DFT results

HSE06 hybrid DFT predicts that the Mg_{Zr}–Vac_{O} center in monoclinic ZrO₂ (space group P2₁/c, #14) (charge +1, spin 1/2, on the O site with 3 Zr at a mean 2.09 Å, about C1 symmetry, nucleus: Zr with 7 O at 2.03 to 2.27 Å, 2.21 Å from the atom with the most spin) (remark: this charge is never the stable one; the isotropic part lacks core polarization) has an anisotropic component (A∥ − A_iso)/2 of the ⁹¹Zr hyperfine tensor of 0.44 MHz.
ωB97M-V/SMD//B3LYP-D4 gives the aqueous oxidation of the Si-H bond of SiH(OH)2-H by H2O2 (3 further explicit waters, etchant at 1 mol/L, one-step oxidation) (remark: this method missed its lab check) a relative electronic energy of the pre-reactive complex (separated reactants set to zero) of -39.5 kJ/mol, an electronic energy of the transition state relative to the separated reactants (Si-O forms, H-O forms, Si-H breaks and O-O breaks) of 68.6 kJ/mol and a ΔE_elec of the product complex vs. separated reactants of -497.4 kJ/mol.
HSE06 hybrid DFT gives the Si_{Ga}–Vac_{As} center in GaAs (charge-state-specific ground-state geometry) (remark: the pair may not be bound) a lowest principal value of the elastic dipole tensor for q = +2, EF = E_VBM (positive = expansive) of 1.8 eV, an elastic dipole P_mid (intermediate eigenvalue, positive for outward expansion of the crystal), charge +2, EF = VBM of 1.8 eV and a highest principal component of the elastic dipole tensor, P_max (charge state +2, Fermi level at the valence band maximum, positive for expansion of the host) of 3.0 eV.
r2SCAN+rVV10 predicts that the reaction Al-N + HCl → Al-Cl + H-N of one molecule with one Al-N bond in amorphous Al3O3N (at one 1.87 Å bond picked for a low transition state, with the attacked Al bonded to 2 O and 2 N, and the leaving N to 4 Al at angles of 82°, 110° and 156° to the bond) (remark: a learned potential made the glass; other bonds change too; the molecule falls apart with no barrier) has a zero-point vibrational energy correction to the reaction energy (isolated molecule and bare glass as reactants) of 0.16 eV.
RPBE//rev-vdW-DF2 gives the reaction Al(hfac)(CH3)* → Al(CH3)* + hfac* on Al/Cu-terminated θ-CuAl2(101) (hfac: hexafluoroacetylacetonate) (remark: this method puts whole depositions too far uphill; the surface itself rearranges) a reaction energy for separately adsorbed reactants and products of 1.16 eV.
DFT (PBEsol) gives atomic Si_ads on the (111) face of Cu (space group Fm3̄m, #225) (Si adsorbed in the fcc site at the terrace center, coordinated to 3 terrace Cu atoms, on unreconstructed stepped (557) with 12.4 Å terraces and close-packed, square-microfacet A steps, one Si every 7.6 Å along the step direction) (remark: converged only to about 0.04 eV) a work function change relative to the clean surface of 0.03 eV.
rev-vdW-DF2 predicts that the reaction NH3* + Br* → NH2* + HBr* on Hf/N-terminated HfN(100) (remark: this method missed its lab check; freeing the products takes more than this barrier; only an estimate, as no saddle converged; a reactant or product has no intact minimum) has an Ea relative to separately adsorbed reactants of 2.11 eV.
rev-vdW-DF2 + harmonic transition-state theory predicts that N migration (inward) at NbSi₂(101̄2) (Si termination) (5 N adatoms per cell (4.9 per nm²), the least tightly bound one going from its lowest-energy adsorbed state to its lowest-energy absorbed state up to 2.15 Å deep, the rest staying on the surface) (remark: not checked against measurements) has a common logarithm of the first-order rate constant (s⁻¹) at 200 °C of 1.5, a common logarithm of the first-order rate constant (s⁻¹) at 300 °C of 3.6 and a common logarithm of the first-order rate constant (s⁻¹) at 400 °C of 5.0.
r2SCAN meta-GGA gives an O vacancy with added 2 H near the interface of amorphous ZrO2 on amorphous Al2O3 (0.1 Å into the amorphous Al2O3 from interface 1) (remark: one site in one model; the defect moves or rebonds away from this site; a lower structure may be missing; the passivant doesn't stay bonded at the defect; its depth differs with its charge; not checked against measurements) a binding energy of 2 H relative to free atoms (positive = bound), with the Fermi level at the valence band maximum of amorphous ZrO₂ of 8.56 eV and an Eb relative to 2 free H atoms (positive if bound), EF at midgap of a-ZrO₂ of 4.57 eV.
DD-PBE0 on HSE06 geometries gives As_{Ga} in GaP (charge -1, spin 1/2, about C3v symmetry, nucleus: Ga with 4 P at 2.35 to 2.37 Å, 3.14 Å from the atom with the most spin, mean of 3 alike) (remark: a mean over unlike nuclei or directions) a Voronoi spin population of the atom of 0.011 electrons.
HSE06 hybrid DFT gives Sn on Si's site next to interstitial C in diamond cubic Si (space group Fd-3m) (net spin 0 μB at charge 0 and 1 μB at charge -1) a (0/-1) acceptor level above the valence band of 1.07 eV and a (0/-1) acceptor level below the conduction band of 0.07 eV.
r2SCAN+rVV10 with HSE06 band edges gives Y_{Al} in Al₄Sb₃As (space group P4̄3m, #215) (ordered alloy, at the chemical-potential limit that minimizes the defect formation energy, μ_Y = -2.46 eV and μ_Al = 0 eV referenced to the elements) (remark: not converged with the cell's size; not checked against measurements) an E_f(q = +1, EF = E_VBM) of 2.33 eV.
r2SCAN meta-GGA gives Moᵢ in Ta₄N₃ (space group I4/mmm, #139) (rock-salt (B1) derivative with ordered vacancies) (remark: not checked against measurements; the ideal crystal is unstable in this method) a Mo defect formation energy (reference: elemental bulk Mo) of 8.38 eV.
HSE06 hybrid DFT gives Ir_{Al} in GaAlSb₂ (space group P4̄m2, #115) (ordered alloy) (remark: a charge may not be stable) a lowest stable charge state of -2 e.
r2SCAN meta-GGA gives a Ga atom (bonded to 4 O; 2.61 Å from the defect) at interstitial H (charge -1; as a hydroxyl; nearest metals Ga at 2.3 Å, Zn at 2.4 Å, Ga at 2.6 Å, Ga at 2.7 Å and Zn at 2.8 Å) in a-GaZnO (Ga:Zn = 1:2) (remark: not checked against measurements; a learned potential made the glass; it may ionize in a larger cell; metals trap two of the electrons, and in HSE06 such forms are almost never as stable as charge +1; without the cell's charged background, about 0.2 eV higher per unit of positive charge; with the core hole its sign may differ) an initial-state chemical shift of the Ga 1s binding energy from its mean in the defect-free film of 0.40 eV and a Ga 1s binding energy shift in the initial-state approximation, relative to the same atom without the defect of 0.10 eV.
r2SCAN+rVV10//rev-vdW-DF2 gives the splitting of surface-bound CoCl₂ into adsorbed CoCl and one chlorine adatom on the silicon-terminated (111) face of CoSi₂ precovered with 10.8 hydrogen atoms per square nanometer (A = 1.12 nm²) (remark: the same calculation in rev-vdW-DF2 missed its lab check on clean surfaces' barriers) an Ea from the adsorbed reactant of 1.00 eV, an activation barrier for the back reaction starting from separately adsorbed products of 1.34 eV, an energy of the activated complex relative to the reactant in the gas phase of -1.98 eV and a ΔΔE_TS (covered − clean, each vs. gas phase) of 0.70 eV.
HISS gives Ge_{Al} in alpha-Al₂O₃ (total spin moment of 0 μB in the -1 charge state and 1 μB in the -2 charge state) (remark: one charge is never the lowest (negative U); from an extrapolated curve; such barriers missed their lab check, and real ones can be far lower) a Marcus barrier for electron capture in charge state -1 of 0.11 eV.
PBEsol on r2SCAN geometries gives vacancy-assisted Sn migration in IrAl (space group Pm3̄m, #221) (substitutional on the Al site, paired with V_Al) (remark: the same calculation in r2SCAN missed its lab check; an upper bound) an Ea for diffusion at constant cv of 1.78 eV.
PBEsol ΔSCF on r2SCAN+rVV10 geometries gives an N atom (in NH2; bonded to 2 H, and to 3 Ti of the surface) of the adsorbed product of the step NH3 → NH2* + H* (NH3 dissociates at a bond to H) on adsorbate-free Ti(0001) (0.84 nm⁻² coverage) (remark: not checked against measurements; the product may have lower forms) a XPS chemical shift of N 1s vs. N bonded to 3 H in NH₃(g) (adsorbate-free surface work function added) of -2.49 eV.
HSE06 on r2SCAN+rVV10 geometries gives wurtzite Zn0.67Mg0.33O with Hf on 4.17% of the cation sites and compensating vacancies on 4.17% of the cation sites (stress-free, one quasi-random Zn28Mg16Hf2O48 cell, uniform polarization reversal through the layered hexagonal structure) (remark: not checked against measurements) a ferroelectric switching barrier of 27.9 meV per formula unit.
r2SCAN meta-GGA gives a Zn atom (bonded to 5 O; to 4 O without the defect; 3.78 Å from the defect) at interstitial H (charge -1; as a hydroxyl; nearest metals Zn at 2.3 Å, Zn at 2.6 Å, In at 2.7 Å, In at 2.9 Å and In at 2.9 Å) in a-In–Ga–Zn–O with cation ratio In:Ga:Zn = 5:1:6 (remark: not checked against measurements; a learned potential made the glass; it may ionize in a larger cell; metals trap two of the electrons, and in HSE06 such forms are almost never as stable as charge +1; includes a lasting rearrangement of the glass; without the cell's charged background, about 0.2 eV higher per unit of positive charge; with the core hole its sign may differ) an initial-state chemical shift of the Zn 1s binding energy from its mean in the defect-free film of 0.26 eV and a Zn 1s binding energy shift in the initial-state approximation, relative to the same atom without the defect of 0.02 eV.
r2SCAN meta-GGA predicts that an O atom (bonded to 1 Ga and 2 Zn; 3.57 Å from the defect) at an O vacancy (charge +2; the missing O was bonded to 1 Ga and 2 Zn; nearest metals Zn at 1.8 Å, Zn at 1.8 Å, Ga at 2.9 Å, Zn at 3.1 Å and Zn at 3.5 Å) in a-GaZnO (Ga:Zn = 1:5) (remark: not checked against measurements; a learned potential made the glass; without the cell's charged background, about 0.2 eV higher per unit of positive charge; with the core hole its sign may differ) has an initial-state chemical shift of the O 1s binding energy from its mean in the defect-free film of -0.30 eV and an O 1s binding energy shift in the initial-state approximation, relative to the same atom without the defect of -0.08 eV.
r2SCAN + T-matrix and Boltzmann transport predicts that Pt_{Zn} in ZnO (neutral, 2 unpaired electrons, off-centre Pt, 1×10²⁰ cm⁻³ defects) (remark: this method missed its lab check; leaves out scattering by the defect's spin or reorientation; rough, as an atom is too loosely held to be harmonic) has a lattice thermal conductivity perpendicular to the c axis at 300 K of 22.3 W/(m K) and a lattice thermal conductivity along the c axis at 300 K of 24.6 W/(m K).
r2SCAN+rVV10 gives the reaction O-B(OMe)2* + H2O → O-B(OH)(OMe)* + MeOH (co-reactant's ligand exchange; following O-H* + B(OMe)3 → O-B(OMe)2* + MeOH; the grafted B is bonded to one O of the surface) on α-cristobalite SiO2(101) with 4.9 single silanols per nm² (1.63 nm² cell) a calculated E_LUMO − E_HOMO of the thin slab before the step (surface states counted) of 6.09 eV, a calculated HOMO–LUMO gap of the thin slab at the TS (including surface states) of 5.50 eV and a calculated E_gap (thin slab, incl. surface states, after reaction, any gas product removed) of 6.10 eV.